Simulation summary

Calculations on Al3P2As [P3m1] with PBEsol yield a lowest optical phonon at the zone centre (negative if imaginary) of 75.05 cm⁻¹ and a mean electronic relative permittivity of 8.678.